| Compound | Space group | Theory | Remark | Energy of mixing from Ag2Al2STe3 and Au2Al2STe3 in the P1 structure [meV/atom] |
|---|---|---|---|---|
| AgAl4Au3S2Te6 | P1 | HSE12 | doubtful: it includes the strain energy of another functional's geometry | -3.585 |